Calculated properties

compound; case; theory; remark; result
a-In–Ga–Zn–O with cation ratio In:Ga:Zn = 1:1:4; O atom (bonded to 1 In and 2 Zn at 1.90 to 2.07 Å), quenched sample no. 4, free of defects; DFT (r2SCAN); "such values missed their lab check; a learned potential made the glass"; "¹⁷O quadrupole coupling C_Q (eQV_zz/h) 4.75 MHz; asymmetry parameter of the nuclear quadrupole interaction 0.53"
amorphous InGaZnO4 (cooled at 3 K/ps); "In atom (bonded to 6 O; 3.87 Å from the defect) at an O vacancy holding two H (charge +2; as one H on metal and a hydroxyl; the missing O was bonded to 2 In and 1 Ga; nearest metals Ga at 1.9 Å, In at 2.0 Å, In at 2.3 Å, Ga at 3.3 Å and Zn at 3.6 Å)"; HSE06 on r2SCAN geometries; "such values missed their lab check, which had only other elements; a learned potential made the glass"; quadrupole coupling constant C_Q of ¹¹⁵In 201 MHz
amorphous SiCN:H dielectric whose H atomic fraction is 21% (represented by Si₄₆N₃₂C₂₆H₂₈); reaction Si-H + HF → Si-F + H2 of one molecule with one Si-H bond, one 1.49 Å bond chosen for a low-energy saddle point, first coordination shell 1 H + 1 N + 2 C around the attacked Si and 1 Si around the leaving H; rev-vdW-DF2 on r2SCAN+rVV10 geometries; "barely checked against measurements; the glass is a bond-switching model; other bonds change too; this glass's gap and easiest reactions may be those of defects; probably about 0.2 eV too low, to judge by coupled cluster on molecules; the highest of 2 saddles; a higher saddle may lie on the way"; "transition-state energy relative to the gas-phase molecule and pristine glass 0.34 eV; transition-state energy above the molecule's lowest state beside the bond 0.63 eV"
Zn–Ta pair (neutral atoms, isolated); collision: head-on, energy: CM frame, electronic state: lowest found; scalar-relativistic Hartree-Fock; "not checked against measurements; lacks spin-orbit coupling, which matters here"; "distance of closest approach r0 at E = 1 eV 2.290 angstrom; distance of closest approach r0 at E = 3 eV 2.025 angstrom; distance of closest approach r0 at E = 10 eV 1.701 angstrom; distance of closest approach r0 at E = 30 eV 1.394 angstrom; distance of closest approach r0 at E = 100 eV 1.103 angstrom"
an isolated pair of neutral Co and Sr atoms; lowest electronic state found, relative to the separate atoms; scalar-relativistic MP2; "not checked against measurements; far from CCSD(T), as second order isn't enough"; "E_int at R = 1.2 Å 34.40 eV; E_int at R = 1.3 Å 18.72 eV; E_int at R = 1.4 Å 8.916 eV; E_int at R = 1.5 Å 3.958 eV"
solid Ga(BH4)(Me)2; molecular lattice, space group P212121, primitive-cell Z = 4; PBE0-D4//rev-vdW-DF2; the same calculation in rev-vdW-DF2 missed its lab check on differences between like compounds; "vibrationless sublimation energy Δ_subE at 0 K 67.3 kJ mol⁻¹; heat of sublimation at 298 K 61.0 kJ mol⁻¹; D4 contribution to ΔE_sub (static) 57.1 kJ mol⁻¹"
D024 Pd₃Ti; r2SCAN-relaxed structure; LAK + Boltzmann transport with a constant mean free path; the same calculation in r2SCAN missed its lab check; "ordinary low-field Hall coefficient RH for B ∥ a at 295 K (negative for electrons) 1.04 ×10⁻¹⁰ m³/C; normal Hall coefficient at 295 K in a weak magnetic field parallel to c (negative for n-type conduction) 17.2 ×10⁻¹⁰ m³/C; ordinary ⟨RH⟩ (295 K, B → 0, orientation average) 6.42 ×10⁻¹⁰ m³/C"
free-standing (111) slab of monoclinic (P21/c) ZrO₂ with 5 cation layers; after adsorption of 6 H₂O per 49 Å² on each of the two surfaces; one-shot HSE06 on r2SCAN+rVV10 orbitals and geometries; "this method missed its lab check; some molecules are loosely bound and turn easily; sensitive to the arrangement of H; the k-mesh can miss a band edge"; mean bulk-based ionization potential (IP) of the top and bottom surfaces 6.92 eV
gas-phase dissociative ionization e⁻ + dmap → (CH3)2NCH2CHO + CH3⁺ + 2 e⁻; parent molecule: 1-dimethylamino-2-propoxyl radical; B2GP-PLYP-D3(BJ)//ωB97X-D3(BJ); not checked against measurements; thermodynamic threshold energy at 0 K 10.04 eV
dissociation of adsorbed SiClI₂ into adsorbed SiI₂ and Cl on Si/Ti-terminated C54 TiSi₂(131) (a < b < c setting); -; r2SCAN+rVV10//rev-vdW-DF2; "the same calculation in rev-vdW-DF2 missed its lab check; no saddle, and the path may rise further"; barrier along the proposed path, relative to the adsorbed reactant 0.08 eV
gaseous Sb(OMe); name: methoxoantimony; ωB97M-V//ωB97X-D3(BJ); not checked against measurements; "vertical IP 7.87 eV; adiabatic IP 7.69 eV; VEA 1.06 eV; EA_ad 1.18 eV; vertical detachment energy (VDE) of the anion 1.23 eV"
gas-phase reaction GaH2(SiH3) → GaH(SiH3) + H; -; PBE0-D3(BJ); -; "d(Ga-H) to the leaving ligand in the reactant 1.558 angstrom; summed Wiberg-Mayer bond order to the departing ligand 0.95; relaxed force constant of the bond that breaks 222 N/m; net charge on the dissociating ligand in the undissociated reactant from Bader analysis -0.39 e; bond snapping energy (electronic, unrelaxed fragments) 329 kJ mol⁻¹"